orthorhombic Ag₂BiO₃ (Pnna, #52), r²SCAN geometry, a < b < c setting by HSE06 hybrid DFT (remark: its Fermi surface is small, so slight doping could change this greatly) → ρ₀λ product along a (constant mean free path approximation) 416 ×10⁻¹⁶ Ω m², (ρ₀λ)_b, constant mean free path 123 ×10⁻¹⁶ Ω m², c-axis ρ₀λ figure of merit in the constant-mean-free-path approximation 425 ×10⁻¹⁶ Ω m², resistivity-mean free path product ρλ in the constant-λ approximation (from the orientationally averaged conductivity) 233 ×10⁻¹⁶ Ω m²
diamond cubic Si (Fd-3m), interstitial Li, charge +1, no free-carrier scattering, 1e20 defects/cm³ by r2SCAN + T-matrix and Boltzmann transport (remark: this method missed its lab check on dopants that give free carriers) → lattice thermal conductivity at 300 K with a boundary scattering length of 20 nm 15.3 W m⁻¹ K⁻¹, lattice thermal conductivity at 300 K with a boundary scattering length of 100 nm 36.1 W m⁻¹ K⁻¹, lattice thermal conductivity at 300 K with a boundary scattering length of 1000 nm 73.1 W m⁻¹ K⁻¹
diffusion of nickel along the Σ3 (111)[1-10] symmetrical tilt grain boundary in body-centered cubic tungsten by RPBE (remark: the same calculation in r2SCAN missed its lab check) → diffusion activation energy along [1-10], including any defect formation 2.40 eV, diffusion activation energy along [11-2], including any defect formation 2.40 eV, activation energy in the easiest direction minus the bulk value -2.13 eV, minimum Q_gb plus segregation energy, relative to lattice diffusion -3.82 eV
amorphous Al₂O₃ with 7.2 OH/nm², reaction O-H* + MoO2Cl2 → O-MoO2Cl* + HCl at a full inhibitor layer of chlorotrimethylsilane (bound by SiMe3Cl + H* → SiC3H9* + HCl; 2.7 per nm²), 1.11 nm² supercell, gas pressure 10 Pa by transition-state theory on r2SCAN+rVV10 (remark: not checked against measurements; one patch of a glass that a learned potential made; the slab has a lower form; with estimated vibrations) → lg(r_net / s⁻¹) per site, competing pathways excluded, T = 250 °C -2.2, lg(r_net / s⁻¹) per site, competing pathways excluded, T = 400 °C -2.0, lg(r_net / s⁻¹) per site, competing pathways excluded, T = 550 °C -1.8
a Si dangling bond (backed by two Si and one O) with added Cl near the interface of HfO2 on Si(001), 0.6 Å into the Si from interface 2, the lower (001) face of Si against HfO2 by HSE06 hybrid DFT (remark: one site in one model) → net spin magnetic moment in charge state 0 0.00 μ_B, Cl–Si bond length, the shortest bond of the Cl atom, in charge state 0 2.082 Å, intrinsic atomic orbital (IAO) partial charge of Cl in charge state 0 -0.27 e
gaseous NbOF2⁺, singlet, cation of: difluorooxoniobium by ωB97X-D3(BJ) → ω_1 (harmonic, 6 modes in ascending order) 157 cm-1, ω_2 (harmonic, 6 modes in ascending order) 242 cm-1, ω_3 (harmonic, 6 modes in ascending order) 293 cm-1, ω_4 (harmonic, 6 modes in ascending order) 784 cm-1, ω_5 (harmonic, 6 modes in ascending order) 798 cm-1, ω_6 (harmonic, 6 modes in ascending order) 1152 cm-1
gaseous SiClI, name: chloroiodosilylene by ωB97M-V//ωB97X-D3(BJ) → E(cation, optimized) − E(cation, neutral geometry) -0.33 eV, anion relaxation energy (E_relaxed − E_neutral geometry) -0.27 eV
low-density non-crystalline InGaZnO₄ (mass density 5.24 g/cm³), O atom (bonded to 2 Ga and 1 Zn; 2.81 Å from the defect) at an O vacancy (charge 0; the missing O was bonded to 1 Ga and 2 Zn; nearest metals Zn at 1.4 Å, Zn at 1.6 Å, Ga at 1.6 Å, Zn at 3.5 Å and Ga at 3.6 Å) by HSE06 on r2SCAN geometries (remark: such values missed their lab check; a learned potential made the glass) → C_Q(¹⁷O) 5.38 MHz
HI adsorbed on Ir(111)-(2×2)-O with 0.25 ML O in fcc hollows, non-dissociative adsorption, θ = 0.98 nm⁻² by r2SCAN+rVV10 (remark: at best metastable, as a reacted form is lower in r2SCAN+rVV10) → net atoms-in-molecules (Bader) charge on the adsorbate 0.30 e, ΔΦ -0.76 eV
cubic CoAl (Pm-3m, #221), isolated 1.27 nm thick (100) slab, atomic layers: 9, termination: Al on both faces by DFT (PBEsol) → relaxed interlayer spacing d_1,2 (layers numbered from the top) 1.310 Å, relaxed interlayer spacing d_2,3 (layers numbered from the top) 1.482 Å, relaxed interlayer spacing d_3,4 (layers numbered from the top) 1.422 Å
hydroxylated (-111) surface of monoclinic ZrO₂, with 4.5 bridging OH groups per nm², acetic acid adsorbed, 1.33 nm² surface unit cell by rev-vdW-DF2//r2SCAN+rVV10 (remark: not checked against measurements; includes a rearrangement of the surface) → energy of molecular adsorption, with negative values meaning bound -1.36 eV
amorphous In-Ga-Zn oxide (In:Ga:Zn = 2:1:3), O atom (bonded to 1 In and 3 Zn at 1.94 to 2.12 Å), defect-free, quenched sample 1 by HSE06 on r2SCAN geometries (remark: such values missed their lab check; a learned potential made the glass) → C_Q(¹⁷O) 3.86 MHz